compound & system & method & remark & result \\
\hline
(0001) surface of β-Si$_{3}$N$_{4}$ covered with NH$_{2}$ (6.0 nm⁻²) and NH (6.0 nm⁻²) & reaction N-H* + Cu(hfac)(vtms) → N-Cu(vtms)* + Hhfac (first ligand exchange; vtms = vinyltrimethylsilane), 1.50 nm² supercell & r²SCAN+rVV10 & the saddle may be that of another motion & zero-point energy correction to the activation barrier from the adsorbed state -0.03 eV; zero-point vibrational energy (ZPVE) correction to the transition state energy with respect to the isolated reactants -0.04 eV \\
H-terminated Si(110) (one H per surface Si atom) & etch step I2(g) → I (on a further Si) + I (on a further Si), with the surface's Si-Si parted, and Si-H formed (the first reaction of I2 near the Si-Si back bond of (*Si)(*SiH)2SiI), 1.25 nm² surface cell & r²SCAN+rVV10 & - & ZPE correction to the activation energy from the adsorbed state 0.00 eV; zero-point correction to the barrier measured from the separated reactants 0.01 eV; ΔZPE for reactant adsorption 0.01 eV; ΔZPE_rxn (separated reactants → product) 0.01 eV \\
Ge(100)-(2×1), with one H on each dimer atom & etch step (*Ge)2(*GeH)Ge• + NF3(g) → (*Ge)2(*GeH)GeF + NF2(g) (the dangling bond taking F from NF3), 1.28 nm² cell & r²SCAN+rVV10 & - & ZPE correction to the activation energy from the adsorbed state -0.05 eV; zero-point correction to the barrier measured from the separated reactants -0.04 eV; ΔZPE for reactant adsorption 0.01 eV; ΔE$_{ZPE}$ (separated reactants → separated products) -0.05 eV \\
α-cristobalite SiO2(101) with 4.9 single silanols per nm² & reaction O-AlMeCl* + H2 → O-AlHCl* + CH4 (co-reactant's ligand exchange; following O-H* + AlMe2Cl → O-AlMeCl* + CH4; the grafted Al is bonded to one O and one OH of the surface), 1.63 nm² cell & r²SCAN+rVV10 & - & zero-point energy correction to the activation barrier from the adsorbed state 0.08 eV; zero-point vibrational energy (ZPVE) correction to the transition state energy with respect to the isolated reactants 0.13 eV; zero-point correction to the adsorption energy of the unreacted molecule 0.05 eV; ZPE contribution to ΔE$_{rxn}$ (separated products relative to separated reactants) 0.18 eV \\
3C-SiC(001)-2×1, otherwise covered with H & reaction SiH3* + H* → SiH2* + H2(g) (elimination from an adsorbed fragment; the group's H leaves with the other site's H) at the two atoms of one dimer (Si-SiH3 and Si-H), 1.52 nm² surface cell & r²SCAN+rVV10 & - & change in activation barrier due to zero-point energy -0.11 eV \\
(2×1)-reconstructed Si$_{0.5}$Ge$_{0.5}$(100) surface with each dimer atom terminated by one hydrogen atom & etch step (*Ge)(*Si)Ge(OH)2 + H2O(g) + H2O(g) → (*Si)Ge(OH)3 + *GeH + H2O(g) (H2O breaking the Ge-Ge back bond, with a second H2O as the proton's relay; once the site has reacted with 1 H2O), Ge centre, initial d(Ge–O) = 1.79, 1.80 Å, d(Ge–Si) = 2.40 Å, d(Ge–Ge) = 2.44 Å, breaking the bond initially 2.44 Å long, 1.22 nm² cell & r²SCAN+rVV10 & one random arrangement of the alloy & ZPE correction to the activation energy from the adsorbed state -0.15 eV; zero-point correction to the barrier measured from the separated reactants 0.06 eV; ΔE$_{ZPE}$ (coadsorption of both molecules, before reaction) 0.21 eV; ΔE$_{ZPE}$ (separated reactants → separated products) 0.00 eV \\
hydroxylated monoclinic HfO2(-111), with 2.3 terminal OH and 2.3 bridging OH per nm² & reaction O-H* + Ga(NMe2)3 → O-Ga(NMe2)2* + HNMe2 (first ligand exchange), 1.31 nm² cell & r²SCAN+rVV10 & the reference surface relaxed to a lower form; the surface rearranged as it relaxed & zero-point energy correction to the activation energy from the adsorbed state -0.15 eV; difference in zero-point energy between the transition state and the separated reactants -0.10 eV; zero-point correction to E$_{ads}$ before reaction 0.05 eV; ZPE(separated products) − ZPE(separated reactants) -0.01 eV \\
GaN(0001) with 75% of the surface Ga atoms terminated by NH$_{2}$ and 25% by NH$_{3}$ & etch step *Ga + *NH2 + HCl(g) → *Ga-Cl + NH3(g) (HCl turning NH2 into NH3), 1.05 nm² surface cell & r²SCAN+rVV10 & the polar slab has an unscreened field; the saddle covers only a later part of the step; the saddle may be that of another motion & ΔE$_{ZPE}$ for the forward barrier, taken from the beginning of the path 0.04 eV; ΔZPE‡ (separated reactants → TS) 0.23 eV \\